DFT results

formula & symmetry & case & method & result \\
\hline
(2 0 1)-oriented Ir$_3$AgO$_8$ surface & C2/m, No. 12 & - & r2SCAN & γ$_{surf}$ 1.08 J m⁻² \\
Sr8Zr2Ta19Fe19Co2Sb21S8 & Imm2 & gap: HSE06, wavelength: 365, period: 100, width: 30, height: 150 & r2SCAN with the gap of HSE06, with independent particles & Re(ñ) of the film at 365 nm 3.33; extinction coefficient k of the film at 365 nm 2.81 \\
SrLiO & P4/nmm, No. 129 & - & r2SCAN & shear modulus G 26 GPa; elastic modulus (E) 66 GPa \\
NiK$_2$Te$_2$ & Immm, No. 71 & - & an independent-particle absorption spectrum (r2SCAN+rVV10, shifted to HSE06's gap) & computed absorption onset relative to the band gap 1.44 eV; birefringence at 589 nm 1.116; n at 589 nm 2.71 \\
Mg$_2$CuSe$_6$ & Pnnm, No. 58 & - & r2SCAN+rVV10 & theoretical density 4.98 g/cm³; ΔE vs. competing phases 76 meV/atom; cohesive energy of the solid 3.31 eV per atom; N(E$_F$) 0.46 per eV per atom \\
(2 1 1)-oriented V$_2$C surface & Pnma, No. 62 & - & r2SCAN & γ$_{surf}$ 3.27 J m⁻² \\
Sc$_2$O$_2$Se & P$\bar{3}$m1, No. 164 & temperature: 300 & Boltzmann equation in r2SCAN+rVV10 & direction-averaged lattice thermal conductivity κ$_L$ at room temperature from dispersion-corrected r2SCAN 13.6 W/m-K; lattice contribution to the thermal conductivity along the least conducting axis at room temperature, calculated by solving the BTE with the r²SCAN functional 12.00 W/m-K; κ$_L$ anisotropy (max/min) at room temperature from the r²SCAN phonon BTE 1.20; r2SCAN Boltzmann-equation mean phonon linewidth relative to frequency at room temperature 1.29 %; ratio of coherence conductivity κ$_c$ to total lattice thermal conductivity κ$_L$ at room temperature (BTE with the r2SCAN functional) 1.05 % \\
OsO$_2$ & P4$_2$/mnm, No. 136 & spin-orbit: if heavy & the Boltzmann equation for a metal (r2SCAN, scaled by Ziman's formula, with PBEsol's spin-orbit correction) & electrical resistivity due to phonon scattering at 77 K in the Ziman approximation, using r2SCAN with any correction for spin-orbit interaction 1.37 uOhm cm \\
(10$\bar{1}$4)-oriented calcite-type GaBO$_3$ surface & R$\bar{3}$c, No. 167 & - & r2SCAN+rVV10 & valence band maximum below the vacuum level 7.79 eV \\
NiBeSi & Pnma & (210) surface, no spin & PBEsol & electron work function 4.78 eV \\
InSbS & Pnma & - & HSE06 & computed minimum direct band gap 1.64 eV \\
sulvanite-type TaCu$_3$S$_4$ & - & - & r2SCAN & theoretical density 5.01 g/cm³; ΔE vs. competing phases -64 meV/atom; cohesive energy of the solid 4.65 eV per atom \\
Sn$_2$CsGeSb$_3$ & Pnma, No. 62 & temperature: 300 & derived from AMSET without the carriers' screening of phonons (r2SCAN's bands fitted to HSE06's, with spin-orbit coupling), and from the phonons' Boltzmann equation (r2SCAN) & dimensionless figure of merit at 900 K, optimised over electron concentration, with the phonon thermal conductivity scaled from 300 K 2.25 \\
Th$_2$ZnCsSbTe$_4$ & I4/mcm, No. 140 & - & r2SCAN & computed band-gap energy 0.00 eV \\
MnSi$_3$P$_5$ & P1, No. 1 & - & HSE06 & computed minimum direct band gap 1.87 eV \\
BaLiTe$_2$ & P4/nmm, No. 129 & - & r2SCAN+rVV10 & heat of formation -1.47 eV per atom \\